Formula & Space group & Functional & Remark & Result \\
\hline
Ga2Te4Zn & P-42m & r2SCAN + SOC & The undoped crystal's own electrons and holes change the coefficient by 10 μV/K or more up to 10¹⁸ per cm³ at 900 K, and the second set's often at heavier doping and lower temperature too. Those values hang on the gap, and on giving electrons and holes the same relaxation time. r2SCAN usually makes a gap too narrow. HSE06 gives these bands a gap of 1.08 eV & undoped conductivity over relaxation time (a, 600 K) 0.0026 ×10¹⁸ per Ω m s; undoped conductivity over relaxation time (a, 900 K) 0.066 ×10¹⁸ per Ω m s; undoped conductivity over relaxation time (c, 600 K) 0.0031 ×10¹⁸ per Ω m s; undoped conductivity over relaxation time (c, 900 K) 0.076 ×10¹⁸ per Ω m s \\
OsO3F2 & P21/c & r2SCAN and r2SCAN+rVV10 & - & static dielectric constant 6.6 \\
CaCuF6Rh & P42nm & DFT-r2SCAN & - & largest longitudinal e 0.31 C/m²; largest longitudinal d 6.6 pC/N; largest shear d 17.2 pC/N; size of hydrostatic d 0.4 pC/N; largest longitudinal g 68.6 mV m/N; largest thickness coupling k2 0.8 % \\
Al5AuTe8 & P-42m & DFT-r2SCAN & - & refractive indices for light polarised (across c) 2.815; refractive indices for light polarised (along c) 2.876 \\